Computed values

compound & space group & system & functional & remark & result & measured \\
\hline
(001)-oriented α-Al surface & - & 10.0 Å thin film & DFT (PBE) & - & surface energy 0.95 J/m2 & Al (Fm-3m): mean surface energy 1.1 J/m² (300 K, approximate) \\
orthorhombic PtCuAsS$_2$ & Cmc2$_1$ & neutral vacant sulfur site (VS) (next to 2 Cu and 2 Pt), 30-site supercell & optB88-vdW & doubtful: the average over energy may be far from the value at the Fermi level itself, and can even change the other way & density of states within about 0.4 eV of the Fermi level 0.236 states/eV per atom & - \\
Mg3ZnO4 & P-43m & - & DFT (PBE) & - & bulk modulus 119 GPa & - \\
tetragonal HfTiZr$_2$O$_8$ & I$\bar{4}$2m & neutral titanium antisite on the zirconium site (TiZr), 48-site supercell & HSEsol & - & calculated widest gap near the Fermi level 4.699 eV; calculated gap between filled and empty levels 4.699 eV & - \\
CoAu & P4/mmm & - & RPBE & - & net magnetic moment 0.92 μB/atom & - \\
(11$\bar{2}$0)-oriented wurtzite BN surface & - & 3.8 Å thin film & non-SCC DFTB+LJ (tight binding) & - & surface energy 1.68 J/m2 & - \\
trigonal HfZrTiN$_3$ & P3m1 & - & PW91 & - & density of states within about 0.4 eV of the Fermi level 0.338 states/eV per atom & - \\
rhombohedral ZnCdGeSiO$_6$ & R3 & gallium incorporated on the cadmium sublattice (GaCd), 1 out of 4 & DFT (LDA) & doubtful: it includes the strain energy of another functional's geometry & substitution energy 0.50 eV & - \\
(001)-oriented pseudobrookite-type Ti$_3$O$_5$ surface & - & 9.9 Å thin film & DFT (r2SCAN) & doubtful & work function 3.03 eV & - \\
litharge (PbO) & - & isolated sheet, N = 2 layers & LAK & - & ionization energy 4.37 eV & - \\
HfTiN2 & Pmmn & - & DFT (PBE) & without LO-TO splitting & highest zone-center phonon frequency 658 cm-1 & - \\
MoAl5 & R-3c & - & DFT (PBE) & - & density of states within about 0.4 eV of the Fermi level 0.249 states/eV per atom & - \\